Al-Ir compound Al3Ir (P63/mmc, #194) by RPBE (remark: not checked against measurements; the lattice has imaginary phonons at 295 K in one or more functionals) => product of bulk resistivity and electron mean free path for current along a, with constant mean free path 31.3 ×10⁻¹⁶ Ω m², c-axis ρ₀λ figure of merit in the constant-mean-free-path approximation 17.2 ×10⁻¹⁶ Ω m², ρλ averaged over directions at constant λ 24.6 ×10⁻¹⁶ Ω m²
5-layer stack of WSe2 in AbA CaC BcB CaC AcA stacking, stacking listed bottom to top, anions in uppercase by r²SCAN+rVV10 (remark: not checked against measurements) => site-averaged electrostatic potential difference φ_2 − φ_1 (layers indexed bottom to top) 54.5 mV, transferred electron density Δn from layer 1 (lower) to layer 2 (upper) -1.49 ×10¹² cm⁻², site-averaged electrostatic potential difference φ_3 − φ_2 (layers indexed bottom to top) 47.9 mV, transferred electron density Δn from layer 2 (lower) to layer 3 (upper) -1.46 ×10¹² cm⁻², site-averaged electrostatic potential difference φ_4 − φ_3 (layers indexed bottom to top) -47.4 mV, transferred electron density Δn from layer 3 (lower) to layer 4 (upper) 1.46 ×10¹² cm⁻²
one Sn atom on free-standing monolayer 1H-NbS2 with two S vacancies, one in each face and as close as they can be, at the transition state for passing through by rev-vdW-DF2 => vertical distance from the sheet midplane 1.04 Å, Sn Bader charge 0.06 e, Hirshfeld spin moment of Sn 0.00 μB, spin moment of the whole cell (N↑ − N↓) 0 μB, shortest tin–niobium distance 2.73 Å, sheet distortion energy (E_dist) 1.87 eV
gaseous WCl(OH), name: chloro(hydroxo)tungsten by CCSD(T)//ωB97X-D3(BJ) (remark: not checked against measurements; a ground state's spin is unsure) => vertical ionization potential 7.53 eV, adiabatic ionization energy 7.50 eV, vertical EA 0.66 eV, EA_ad 1.26 eV
gas-phase ion-pair formation e⁻ + SnCl4(PMe3) → SnCl3(PMe3)⁺ + Cl⁻ + e⁻ by r²SCAN-D4//ωB97X-D3(BJ) (remark: not checked against measurements) => thermodynamic threshold (T = 0 K) 6.08 eV
Al2O3/GaN(0001) interface, Al atom (bonded to 3 O at 1.78 to 1.82 Å and 1 Al at 2.58 Å; 1.8 Å from the defect's centre; 1.9 Å into the amorphous Al2O3 from the interface at the Ga face (0001) of GaN) at an O vacancy (charge 0; 2.7 Å into the amorphous Al2O3 from the interface at the Ga face (0001) of GaN) in a stack by PBEsol ΔSCF on HSE06 geometries (remark: atoms' shifts narrowly missed their lab check; one small model of the interface; the glass has partly ordered; the frozen core made Al's shifts 12% off in test molecules) => Al 2p chemical shift relative to the same atom in the absence of the defect -1.03 eV, initial-state component of the Al 2p CLS vs. the same atom in the defect-free cell -0.50 eV, final-state relaxation contribution to the Al 2p BE shift vs. the same atom with no defect -0.53 eV
gaseous MoCpH(CO)2⁺, doublet, cation of: dicarbonyl(cyclopentadienyl)hydridomolybdenum by ωB97X-D3(BJ) => Mo Hirshfeld charge 0.55 e, Cp ligand charge (Hirshfeld) 0.31 e, Hirshfeld charge on the terminal H atom bonded to the central Mo -0.02 e, stockholder (Hirshfeld) charge on each carbon monoxide ligand 0.08 e, Hirshfeld spin population on the Mo atom 0.83, integrated spin density on the cyclopentadienyl moiety (Hirshfeld partitioning) 0.06
sinoite (Si2ON2), Gd_Si, Δμ_i = 0 for all elements, relative to the elemental phases by r²SCAN with HSE06 band edges (remark: not converged with the cell's size; the guest's 4f shell is frozen; not checked against measurements) => E_form (E_F at midgap) 1.74 eV, most stable charge state with the Fermi level at midgap -1 e
surface reaction CC(O)CC(C)O_ads → CC(O)CCO_ads + C_ads over Mo(321) by rev-vdW-DF2 (remark: not checked against measurements) => ΔE_r (each adsorbed species calculated separately) -0.07 eV
the reaction Ru(CH2C(CH)CH2)(CO)3* → Ru(CO)3* + CH2C(CH)CH2* on Ru/Si-terminated CsCl-type RuSi(110) by optB88-vdW//rev-vdW-DF2 (remark: this method puts whole depositions too far uphill) => ΔE_r (each adsorbed species calculated separately) 0.01 eV
glassy InGaZnO4, In atom (neighbours O at 2.04, 2.04, 2.14, 2.15 and 2.31 Å; nearest metal Ga at 2.84 Å; 2.7 Å from the defect) at interstitial H (charge +1; as a hydroxyl; nearest metals Ga at 2.4 Å, Ga at 2.6 Å, In at 2.7 Å, In at 2.8 Å and In at 2.8 Å) by HSE06 ΔSCF on r²SCAN geometries (remark: not checked against measurements; a learned potential made the glass; without the cell's charged background, about 0.2 eV higher per unit of positive charge) => indium 3d core-level binding energy minus its mean value in the film without defects 0.68 eV
reaction 3 Ir(acac)(CO)2(g) + 10 SiH3Cl(g) → Ir3Si5(s) + 3 CH3C(O)CHCCH2(g) + 5 SiCl2(g) + 3/2 CO2(g) + 9/2 CO(g) + 15 H2(g) + 3/2 H2O(g), acac: acetylacetonate by ωB97M-V with measured sublimation enthalpies and rev-vdW-DF2's formation energy of the solid (remark: this method missed its lab check) => change in enthalpy on reaction, ΔH, at 298 K 7.30 eV